Simulation summary

Q: What does B2GP-PLYP-D3(BJ)//ωB97X-D3(BJ) give for the removal of one bromine atom from an isolated B<sub>2</sub>Br<sub>4</sub> molecule to leave BBr<sub>2</sub>BBr (parent molecule: diboron tetrabromide) (remark: not checked against measurements)?
A: The BDE at 0 K is 3.89 eV.

Q: What does ωB97M-V//ωB97X-D3(BJ) give for the gas-phase dissociation Zr(OiPr)3 → Zr(OiPr)2 + OiPr (remark: not checked against measurements; a ground state's spin is unsure; spin-contaminated)?
A: The BDE at 0 K is 5.19 eV.

Q: What does ωB97M-V//ωB97X-D3(BJ) give for the gas-phase dissociation HfCpBr2 → HfBr2 + Cp (remark: not checked against measurements; spin-contaminated)?
A: The BDE at 0 K is 4.60 eV.

Task: estimate the PBE0-D3(BJ)//ωB97X-D3(BJ) result for the gas-phase dissociation BH(NMe3) → BH + NMe3 (remark: not checked against measurements; a ground state's spin is unsure).
Answer: BDE at 0 K 1.20 eV

Q: What does PBE0-D3(BJ)//ωB97X-D3(BJ) give for the dissociation of AlFCl2 into AlCl2 and F in the gas phase (remark: not checked against measurements)?
A: The BDE at 0 K is 6.32 eV.

Task: estimate the PBE0-D3(BJ)//ωB97X-D3(BJ) result for the gas-phase dissociation W(CO)4(PF3) → W(CO)4 + PF3 (remark: not checked against measurements).
Answer: BDE at 0 K 1.84 eV

Task: estimate the PBE0-D3(BJ)//ωB97X-D3(BJ) result for the gas-phase dissociation InMeEt → InEt + CH3 (remark: not checked against measurements).
Answer: BDE at 0 K 1.17 eV

Q: What does PBE0-D3(BJ)//ωB97X-D3(BJ) give for the removal of one oxygen atom from an isolated TeO(OH)<sub>2</sub> molecule to leave Te(OH)<sub>2</sub> (remark: not checked against measurements)?
A: The BDE at 0 K is 4.05 eV.

Q: What does ωB97M-V//ωB97X-D3(BJ) give for the gas-phase dissociation V(OMe)3 → V(OMe)2 + OCH3 (remark: not checked against measurements)?
A: The BDE at 0 K is 3.33 eV.

Q: What does PBE0-D3(BJ)//ωB97X-D3(BJ) give for the gas-phase dissociation SiCpCl2 → SiCpCl + Cl (remark: not checked against measurements)?
A: The BDE at 0 K is 2.62 eV.

Task: estimate the r2SCAN-D4//ωB97X-D3(BJ) result for the gas-phase dissociation BMe2F → BMeF + CH3 (remark: not checked against measurements).
Answer: BDE at 0 K 4.19 eV

Task: estimate the ωB97M-V//ωB97X-D3(BJ) result for the gas-phase dissociation Ti(NMe2)(OH) → Ti(OH) + NMe2 (remark: not checked against measurements; unsure, as CCSD(T) disagrees; a ground state's spin is unsure).
Answer: BDE at 0 K 3.54 eV

Q: What does PBE0-D3(BJ)//ωB97X-D3(BJ) give for homolytic cleavage of the O–Cl bond in gaseous ClO (remark: not checked against measurements)?
A: The BDE at 0 K is 2.82 eV.

Task: estimate the ωB97M-V//ωB97X-D3(BJ) result for the gas-phase dissociation FeCl2 → FeCl + Cl (remark: not checked against measurements; a ground state's spin is unsure).
Answer: BDE at 0 K 4.81 eV

Task: estimate the B2GP-PLYP-D3(BJ)//ωB97X-D3(BJ) result for the gas-phase dissociation HfCl3(NEt2) → HfCl3 + NEt2 (remark: not checked against measurements).
Answer: BDE at 0 K 4.37 eV

Q: What does ωB97M-V//ωB97X-D3(BJ) give for the gas-phase dissociation RhCp(PH3) → RhCp + PH3 (remark: not checked against measurements; a ground state's spin is unsure)?
A: The BDE at 0 K is 1.39 eV.

Q: What does r2SCAN-D4//ωB97X-D3(BJ) give for the gas-phase dissociation Ru(allyl)Br(CO) → RuBr(CO) + allyl (remark: not checked against measurements; a ground state's spin is unsure)?
A: The BDE at 0 K is 3.35 eV.

Task: estimate the ωB97M-V//ωB97X-D3(BJ) result for homolytic cleavage of the Ru–H bond in gaseous RuH (remark: not checked against measurements; an atom's spin-orbit lowering may be too small).
Answer: BDE at 0 K 2.74 eV

Task: estimate the B2GP-PLYP-D3(BJ)//ωB97X-D3(BJ) result for the removal of one fluorine atom from an isolated CHF<sub>3</sub> molecule to leave CHF<sub>2</sub> (remark: not checked against measurements).
Answer: BDE at 0 K 5.31 eV

Task: estimate the B2GP-PLYP-D3(BJ)//ωB97X-D3(BJ) result for the gas-phase dissociation c-C4F8O → C4F7O (SMILES F[C]1OC(F)(F)C(F)(F)C1(F)F) + F (parent molecule: octafluorotetrahydrofuran) (remark: not checked against measurements).
Answer: BDE at 0 K 5.07 eV

Q: What does B2GP-PLYP-D3(BJ)//ωB97X-D3(BJ) give for the gas-phase dissociation AlMe(hfac) → AlMe + hfac (hfac: hexafluoroacetylacetonato) (remark: not checked against measurements)?
A: The BDE at 0 K is 5.41 eV.

Task: estimate the B2GP-PLYP-D3(BJ)//ωB97X-D3(BJ) result for the gas-phase dissociation RhMeCl → RhCl + CH3 (remark: not checked against measurements).
Answer: BDE at 0 K 2.14 eV

Task: estimate the r2SCAN-D4//ωB97X-D3(BJ) result for homolytic cleavage of the Cu–Cl bond in gaseous CuCl (remark: not checked against measurements).
Answer: BDE at 0 K 3.76 eV

Task: estimate the B2GP-PLYP-D3(BJ)//ωB97X-D3(BJ) result for the gas-phase dissociation Nb(NtBu)H → Nb(NtBu) + H (remark: not checked against measurements).
Answer: BDE at 0 K 2.81 eV